DFT results

Formula  Symmetry  Case  Method  Remark  Formation energy [eV]
Cd2Zn4S3Se3  P3m1  neutral sulfur monovacancy (V_S) (site 3 of 3), 48-atom cell, from the pure elements  PET-MAD-S 1.6+D3(BJ) (machine-learned potential)  -  4.12
Sr2RuGaN  P4/mmm  neutral nitrogen monovacancy (V_N), 30-atom cell, from the pure elements  HSE06  doubtful: it includes the strain energy of another functional's geometry  3.39
Mn2Fe3Ga3  Pmmm  neutral C interstitial, 32-atom cell, from the pure elements  LDA  doubtful: it includes the strain energy of another functional's geometry  -1.10
Na2MnSnBr6  R3  neutral sodium-on-tin antisite defect (Na_Sn), 40-atom cell, from the pure elements  MS1  doubtful: it includes the strain energy of another functional's geometry  -1.50
Sn2GeSi9  P3m1  neutral Si vacancy (site 3 of 9), 48-atom cell, from the pure elements  LDA  doubtful: it includes the strain energy of another functional's geometry  1.65
Hf5Ti2C7  P-1  neutral C interstitial, 42-atom cell, from the pure elements  PBEsol  -  2.31
SrTaNO2  I4cm  neutral N vacancy, 40-atom cell, from the pure elements  PBEsol  -  2.97
GeSi3C3Sn  Pm  neutral germanium monovacancy (V_Ge), 32-atom cell, from the pure elements  PBEsol  -  1.04